bare Cu(100) slab, C atom (in C2H5Zn; bonded to 3 H and C) of the adsorbed product of the step ZnEt2 → ZnEt* + Et*, at a coverage of 0.99/nm² by r²SCAN ΔSCF on r²SCAN+rVV10 geometries (remark: its lab check passed, but had no case like this; the product may have lower forms) -> core-level C 1s binding energy (from the Fermi level, calibrated to one measured line) 284.38 eV
hydroxylated anatase TiO2(001) at a terminal OH coverage of 4.7 nm⁻², surface Ti atom (bonded to 6 O; 1.5 Å below the adsorbate-free surface's top heavy atom) beside intact adsorbed MoF6, at a coverage of 0.78/nm² by PBEsol ΔSCF on r²SCAN+rVV10 geometries (remark: its lab check passed, but had no case like this; the real surface's full reconstruction is left out; its calibration, in a metal, may not carry over; at best metastable, as a reacted form is lower; less sure for a transition metal in a compound) -> core-level Ti 2p3/2 binding energy (from the vacuum level of the adsorbate-free surface, calibrated to one measured line) 463.02 eV
Ru(Me-amd)2(CO)2 adsorbed on Ru(0001) precovered with 5.7 CO per nm², 1.59 nm² cell, Me-amd: N,N'-dimethylacetamidinate by optB88-vdW//rev-vdW-DF2 (remark: the same calculation in rev-vdW-DF2 missed its lab check on clean surfaces) -> adsorption energy (negative if bound) -4.28 eV, change in adsorption energy from the clean surface (positive if weaker) 0.33 eV
bare InP(110), F atom (in F5W; bonded to W; F-W 1.88 Å) of the adsorbed product of the step WF6 → WF5* + F*, coverage 0.68 per nm² by PBEsol ΔSCF on r²SCAN+rVV10 geometries (remark: its lab check passed, but had no case like this; the product may have lower forms; less sure, as electrons probably drifted into a level that the hole pulls down) -> core-level F 1s binding energy (from the vacuum level of the adsorbate-free surface, calibrated to one measured line) 689.21 eV
m-hafnium(IV) oxide, defect pair of Si replacing Hf and Y replacing Hf, charge 0, spin 1/2, about C1 symmetry, nucleus: Y with 7 O at 2.14 to 2.77 Å, part of the defect, 4.58 Å from the atom with the most spin by HSE06 (remark: a lower, rearranged state exists; the isotropic part lacks core polarization) -> isotropic ⁸⁹Y hyperfine coupling a -2.76 MHz, axial ⁸⁹Y hyperfine coupling b (A∥ = a + 2b) -0.75 MHz
RuSi (Pm-3m), Sb migration by the vacancy mechanism, starting from Sb on Ru's site and a vacancy of Ru, whose lowest pair has Sb moved to Si's site by r²SCAN (remark: not checked against measurements; may not be converged with the cell's size; the host rearranges differently round the pair and the lone vacancy) -> solute-vacancy binding energy (positive if they attract) 0.75 eV
monoclinic zirconium(IV) oxide (P21/c), defect pair of Al replacing Zr and Ga replacing Zr, defect charge of -2 by r²SCAN -> Bader charge of Zr (one atom 4.2 Å from the defect's centre) 2.65 e, Bader charge of O (one atom 4.4 Å from the defect's centre) -1.32 e
H2 dissociation (H2* → 2 H*) on Mo(321) with 9.0 preadsorbed CO per nm², simulation cell of 1.11 nm² in the surface plane by harmonic transition-state theory on optB88-vdW//rev-vdW-DF2 (remark: the same calculation in rev-vdW-DF2 missed its lab check on clean surfaces' barriers; the layer has a lower arrangement that the search missed; the search may have missed a lower arrangement of the layer) -> log10 of the forward rate constant in s⁻¹ (200 °C) 9.5, log10 of the forward rate constant in s⁻¹ (300 °C) 10.1, log10 of the forward rate constant in s⁻¹ (400 °C) 10.5, log10 of the reaction probability per collision from the gas (300 °C, if the layer doesn't block it) -3.2
diamond cubic elemental silicon, defect pair of substitutional N and substitutional Se, charge 0, spin 1/2, about C3v symmetry, nucleus: N with 3 Si at 1.83 Å, part of the defect, 4.56 Å from the atom with the most spin by r²SCAN on HSE06 geometries (remark: the cell is far too small for this state; sensitive to the k-mesh) -> quadrupole coupling eQVzz/h of ¹⁴N -3.35 MHz, net spin on the atom (in its Voronoi cell) 0.017 electrons
wurtzite zinc monoxide, Bi replacing Zn, charge +2, spin 1/2, about C3v symmetry, nucleus: O with 4 Zn at 1.92 to 1.98 Å, 3.15 Å from the atom with the most spin, mean of 6 alike by r²SCAN on HSE06 geometries -> quadrupole coupling eQVzz/h of ¹⁷O -0.38 MHz, net spin on the atom (in its Voronoi cell) 0.007 electrons
Ti diffusion along the fcc Rh Σ3[1-10](112) STGB by r²SCAN (remark: this method missed its lab check) -> energy of the substitutional Ti above the most stable state of Ti there 0.00 eV, energy of the pair of substitutional Ti and a vacancy on Rh sites above the most stable state of Ti there 1.44 eV, energy of the Ti interstitial or interstitialcy above the most stable state of Ti there 2.37 eV
a-InZnO (In:Zn = 1:3), O atom (bonded to 2 In and 2 Zn at 1.91 to 2.22 Å), quenched structure 7, no defects by LAK on r²SCAN geometries (remark: such values missed their lab check; a learned potential made the glass) -> quadrupole coupling C_Q of ¹⁷O 3.71 MHz